AgTeSe2 (I4mm) was studied in r2SCAN, where its ε_2^inter(3 eV) equals 6.3 and its ε_2^inter(5 eV) equals 4.9.
Within r²SCAN+U shifted to the HSE06 gap, Cs2Fe(SO4)2·6H2O (P21/c) is found to have a direct absorption edge (α = 1 μm⁻¹) of 6.46 eV, a calculated optical absorption onset relative to E_g of 2.15 eV, a direct absorption edge (α = 10 μm⁻¹) of 8.16 eV, an α_direct at λ = 589 nm of 0.00 per μm and a photovoltaic efficiency limit of a 0.5 μm film from direct optical transitions of 0.0 %.
C30H22N2 (P-1) was studied in r²SCAN+rVV10, where its principal EFG component V_zz at the N site equals -8.27 ×10²¹ V/m², its EFG asymmetry (N) equals 0.04, its magnitude of C_Q(N) equals 4.09 MHz and its highest N NQR frequency equals 3.11 MHz.
Within r2SCAN, Ta2VPtN (P4/mmm) is found to have a per-atom electron population of the occupied N(2p) states of 4.1 and an E_F-referenced center of mass of the occupied N 2p partial DOS of -6.83 eV.